DFT results

reaction Ru(CH2CHCHCH2)(PhEt)* + O* → Ru(CH2CHCHCH)(PhEt)* + OH* on Ru(0001) precovered with 7.5 O per nm², 1.59 nm² cell, PhEt: ethylbenzene by optB88-vdW//rev-vdW-DF2 (remark: the same calculation in rev-vdW-DF2 missed its lab check on clean surfaces' barriers; the barrier may be far too high, as the path may not begin at the reactant's lowest pose; the clean surface's cell may differ in width) -> TS energy shift, covered minus clean surface, gas-referenced 1.72 eV
reaction of adsorbed Ir(CH2CHCH2)(CO)3 with adsorbed O to give adsorbed Ir(CH2CCH2)(CO)3 and adsorbed OH on Ir(211) pre-covered with 7.7 O atoms per nm², 1.82 nm² cell by optB88-vdW//rev-vdW-DF2 (remark: the same calculation in rev-vdW-DF2 missed its lab check on clean surfaces' barriers; the barrier may be too high, as the path starts above the reactants' lowest state; the clean surface was searched harder than the layer; the clean surface's cell may differ in width; the clean surface's value is doubtful) -> TS energy shift, covered minus clean surface, gas-referenced 4.17 eV
H abstraction from the hfac ligand, Rh(hfac)(CO)2* → Rh(CF3C(O)CC(CF3)O)(CO)2* + H*, on O-covered Rh(211) (5.6 nm⁻²), 1.78 nm² cell, hfac: hexafluoroacetylacetonate by optB88-vdW//rev-vdW-DF2 (remark: the same calculation in rev-vdW-DF2 missed its lab check on clean surfaces' barriers; it binds differently on the clean surface) -> TS energy shift, covered minus clean surface, gas-referenced 1.90 eV
the reaction Mo(CH2CHCH2)Cp(CO)2* + O* → Mo(cyclo[CCHCHCHCH])(CH2CHCH2)(CO)2* + OH* on Mo(110) precovered with 4.6 O per nm², 1.75 nm² cell by optB88-vdW//rev-vdW-DF2 (remark: the same calculation in rev-vdW-DF2 missed its lab check on clean surfaces' barriers; the barrier may be too high, as the path starts above the reactants' lowest state; the clean surface's cell may differ in width) -> TS energy shift, covered minus clean surface, gas-referenced 1.19 eV